According to r2SCAN meta-GGA, 121Sb Mössbauer spectroscopy of MnS₆Sb₂Tl₃ [P1̄] has a δ(Sb) relative to InSb of -6.22 mm/s, a Sb quadrupole coupling constant of 6.02 mm/s, an electric field gradient (EFG) V_zz at antimony nuclei of -13.7 ×10²¹ V/m² and a η of the EFG at Sb of 0.08.
According to r2SCAN+rVV10, the 121Sb Mössbauer spectrum of InSnSbSe [R3m] has a δ(Sb) relative to InSb of -0.14 mm/s, a Sb quadrupole coupling constant of 4.73 mm/s, an electric field gradient (EFG) V_zz at antimony nuclei of -10.8 ×10²¹ V/m² and a η of the EFG at Sb of 0.00.
At the r2SCAN meta-GGA level, the 121Sb Mössbauer spectrum of SrMnSbO6 [P312] shows a δ(Sb) relative to InSb of 7.72 mm/s, a Sb quadrupole coupling constant of -1.55 mm/s, an electric field gradient (EFG) V_zz at antimony nuclei of 3.54 ×10²¹ V/m² and a η of the EFG at Sb of 0.00.
At the r2SCAN meta-GGA level, 121Sb Mössbauer spectroscopy of SbSc₄SeTe₂ [P2/m] shows a δ(Sb) relative to InSb of 1.63 mm/s, a Sb quadrupole coupling constant of -0.13 mm/s, an electric field gradient (EFG) V_zz at antimony nuclei of 0.30 ×10²¹ V/m² and a η of the EFG at Sb of 0.29.
According to r2SCAN meta-GGA, 121Sb Mössbauer spectroscopy of CsF₅RbSb [Cmcm] has a δ(Sb) relative to InSb of -4.28 mm/s, a Sb quadrupole coupling constant of 13.80 mm/s, an electric field gradient (EFG) V_zz at antimony nuclei of -31.5 ×10²¹ V/m² and a η of the EFG at Sb of 0.06.
At the r2SCAN+rVV10 level, 121Sb Mössbauer spectroscopy of AuSbSe₃Sr [P2₁/m] shows a δ(Sb) relative to InSb of -6.14 mm/s, a Sb quadrupole coupling constant of 6.02 mm/s, an electric field gradient (EFG) V_zz at antimony nuclei of -13.7 ×10²¹ V/m² and a η of the EFG at Sb of 0.15.
According to r2SCAN meta-GGA, 121Sb Mössbauer spectroscopy of CuSb₂Zn [P3̄m1] has a δ(Sb) relative to InSb of -2.10 mm/s, a Sb quadrupole coupling constant of -1.99 mm/s, an electric field gradient (EFG) V_zz at antimony nuclei of 4.53 ×10²¹ V/m² and a η of the EFG at Sb of 0.00.
According to r2SCAN+rVV10, 121Sb Mössbauer spectroscopy of Ca₃PSb [Pmmn] has a δ(Sb) relative to InSb of 1.32 mm/s, a Sb quadrupole coupling constant of 4.26 mm/s, an electric field gradient (EFG) V_zz at antimony nuclei of -9.72 ×10²¹ V/m² and a η of the EFG at Sb of 0.18.
According to r2SCAN meta-GGA, 121Sb Mössbauer spectroscopy of C₂SSbY₄ [P6̄m2] has a δ(Sb) relative to InSb of -0.43 mm/s, a Sb quadrupole coupling constant of 14.81 mm/s, an electric field gradient (EFG) V_zz at antimony nuclei of -33.8 ×10²¹ V/m² and a η of the EFG at Sb of 0.00.
According to r2SCAN meta-GGA, 121Sb Mössbauer spectroscopy of O₄SbTa [Pc] has a δ(Sb) relative to InSb of -6.87 mm/s, a Sb quadrupole coupling constant of 11.50 mm/s, an electric field gradient (EFG) V_zz at antimony nuclei of -26.2 ×10²¹ V/m² and a η of the EFG at Sb of 0.13.
According to r2SCAN meta-GGA, the 121Sb Mössbauer spectrum of Pd2SbTe2 [C2/m] has a δ(Sb) relative to InSb of -1.09 mm/s, a Sb quadrupole coupling constant of 9.49 mm/s, an electric field gradient (EFG) V_zz at antimony nuclei of -21.7 ×10²¹ V/m² and a η of the EFG at Sb of 0.76.
According to r2SCAN meta-GGA, 121Sb Mössbauer spectroscopy of Mo₆S₈Sb [R3̄] has a δ(Sb) relative to InSb of -7.66 mm/s, a Sb quadrupole coupling constant of 0.34 mm/s, an electric field gradient (EFG) V_zz at antimony nuclei of -0.78 ×10²¹ V/m² and a η of the EFG at Sb of 0.00.
According to r2SCAN meta-GGA, 121Sb Mössbauer spectroscopy of AlPd₅Sb [P4/mmm] has a δ(Sb) relative to InSb of 1.84 mm/s, a Sb quadrupole coupling constant of 3.15 mm/s, an electric field gradient (EFG) V_zz at antimony nuclei of -7.18 ×10²¹ V/m² and a η of the EFG at Sb of 0.00.
At the r2SCAN meta-GGA level, the 121Sb Mössbauer spectrum of Ca2Pt4Ga3Sb [P-4m2] shows a δ(Sb) relative to InSb of 1.63 mm/s, a Sb quadrupole coupling constant of 4.58 mm/s, an electric field gradient (EFG) V_zz at antimony nuclei of -10.4 ×10²¹ V/m² and a η of the EFG at Sb of 0.00.
According to r2SCAN meta-GGA, 121Sb Mössbauer spectroscopy of Hf₃NiSb₂Ti₃ [P6̄2m] has a δ(Sb) relative to InSb of 2.45 mm/s, a Sb quadrupole coupling constant of 0.74 mm/s, an electric field gradient (EFG) V_zz at antimony nuclei of -1.69 ×10²¹ V/m² and a η of the EFG at Sb of 0.16.
At the r2SCAN meta-GGA level, 121Sb Mössbauer spectroscopy of LaOSb [I4/mmm] shows a δ(Sb) relative to InSb of -1.30 mm/s, a Sb quadrupole coupling constant of 18.43 mm/s, an electric field gradient (EFG) V_zz at antimony nuclei of -42.0 ×10²¹ V/m² and a η of the EFG at Sb of 0.17.
At the r2SCAN+rVV10 level, the 121Sb Mössbauer spectrum of K3LaSb2Te6 [C2/m] shows a δ(Sb) relative to InSb of -7.28 mm/s, a Sb quadrupole coupling constant of 0.73 mm/s, an electric field gradient (EFG) V_zz at antimony nuclei of -1.67 ×10²¹ V/m² and a η of the EFG at Sb of 0.09.
According to r2SCAN+rVV10, the 121Sb Mössbauer spectrum of Sc4SbTe3 [I4/mmm] has a δ(Sb) relative to InSb of 1.69 mm/s, a Sb quadrupole coupling constant of 2.01 mm/s, an electric field gradient (EFG) V_zz at antimony nuclei of -4.59 ×10²¹ V/m² and a η of the EFG at Sb of 0.00.
According to r2SCAN+rVV10, 121Sb Mössbauer spectroscopy of Cs₃Sb₂ [C2/c] has a δ(Sb) relative to InSb of -0.08 mm/s, a Sb quadrupole coupling constant of -11.44 mm/s, an electric field gradient (EFG) V_zz at antimony nuclei of 26.1 ×10²¹ V/m² and a η of the EFG at Sb of 0.87.
At the r2SCAN+rVV10 level, 121Sb Mössbauer spectroscopy of SbSe₅SnSr₂ [Cmc2₁] shows a δ(Sb) relative to InSb of -6.93 mm/s, a Sb quadrupole coupling constant of -6.14 mm/s, an electric field gradient (EFG) V_zz at antimony nuclei of 14.0 ×10²¹ V/m² and a η of the EFG at Sb of 0.49.
According to r2SCAN+rVV10, the 121Sb Mössbauer spectrum of Cs4AgAuSb2 [C2/m] has a δ(Sb) relative to InSb of 0.96 mm/s, a Sb quadrupole coupling constant of 5.59 mm/s, an electric field gradient (EFG) V_zz at antimony nuclei of -12.7 ×10²¹ V/m² and a η of the EFG at Sb of 0.60.
At the r2SCAN meta-GGA level, 121Sb Mössbauer spectroscopy of Pd₂SbSnSr [P4/nmm] shows a δ(Sb) relative to InSb of 1.31 mm/s, a Sb quadrupole coupling constant of -1.88 mm/s, an electric field gradient (EFG) V_zz at antimony nuclei of 4.30 ×10²¹ V/m² and a η of the EFG at Sb of 0.00.
At the r2SCAN meta-GGA level, 121Sb Mössbauer spectroscopy of Ba₂O₄Sb [I4/mmm] shows a δ(Sb) relative to InSb of -2.80 mm/s, a Sb quadrupole coupling constant of 2.88 mm/s, an electric field gradient (EFG) V_zz at antimony nuclei of -6.57 ×10²¹ V/m² and a η of the EFG at Sb of 0.00.